Sr5N2Se2 (C2/m)
functional: r²SCAN
B0: 48 GPa

tetragonal Pd8Fe (I4/mmm)
functional: PBEsol
B0: 203 GPa

tetragonal Au4RhY5 (P4/mmm)
functional: PET-OMAD-S (machine-learned potential)
B0: 94 GPa

HfTiZnN (Cmcm)
functional: PET-OMAD-S (machine-learned potential)
B0: 148 GPa

tetragonal In4Pt (P4/nbm)
functional: PBEsol
B0: 62 GPa

Sr2Au3Al6 (P-62m)
functional: PET-OMAD-S (machine-learned potential)
B0: 70 GPa

hexagonal CoTiGe (P63mc)
functional: PET-OMat-S (machine-learned potential)
B0: 142 GPa

tetragonal BiZrHf (I4mm)
functional: PBEsol
B0: 109 GPa

orthorhombic ZnAuAgPd2 (Cmcm)
functional: r²SCAN
B0: 147 GPa

L12 Ni3Ge
functional: r²SCAN
B0: 213 GPa

monoclinic ordered Pt3Si0.75Ge0.25 (Cm)
functional: PET-OMat-S (machine-learned potential)
B0: 197 GPa

LiCuAl2Se4 (I-42m)
functional: PBEsol
B0: 57 GPa

triclinic Be4Sn4P4Bi3Sb (P1)
functional: MACE-MPA-0 (machine-learned potential)
B0: 53 GPa

monoclinic Zn3Ni7 (C2/m)
functional: r²SCAN
remark: doubtful
B0: 187 GPa

tetragonal Pd3Zr (I4/mmm)
functional: PET-OMat-S (machine-learned potential)
B0: 162 GPa

rhombohedral ordered Ba0.25Ca0.75Rh2In (R-3m)
functional: SevenNet-l3i5 (machine-learned potential)
B0: 51 GPa

Zr2MoGe6 (C222)
functional: PBEsol
B0: 140 GPa

SrAu4In (F-43m)
functional: BEEF-vdW
B0: 64 GPa

orthorhombic AlRu4Hf3 (Pmmm)
functional: HSE06
B0: 216 GPa

orthorhombic Sn2Pt2NbSc (Pmn21)
functional: PBEsol
B0: 145 GPa

rock-salt strontium polonide
functional: r²SCAN
B0: 31 GPa

rhombohedral ZnMn2C (R-3m)
functional: PET-OMat-S (machine-learned potential)
B0: 151 GPa

Rh2Pt7 (P-31m)
functional: PBEsol
B0: 290 GPa

monoclinic CoRu5Nb4 (C2/m)
functional: PET-OMat-S (machine-learned potential)
B0: 234 GPa